Simulation summary

Q: What does DFT-r2SCAN give for Fe at the Nb position (Fe_Nb) in Nb3S4 [P63/m] (16.7% Fe)?
A: The lattice parameter a is 9.596 angstrom, the c-axis lattice parameter is 3.407 angstrom, the average nearest-neighbor distance at the 8-coordinate dopant site is 2.583 angstrom and the relative change in mean atomic volume is -0.343 %.